Calculated properties

DFT-HSE06 predicts that the point defect Vac$_{N}$ in beta-silicon nitride (#176) (in its lowest form at each charge) (remark: the supercell may bias an open shell's anisotropy; it may have changed its form; not checked against measurements) has a change in formation energy at +1% strain under uniaxial stress along [100] in the most favourable orientation (charge 0) of -90 meV.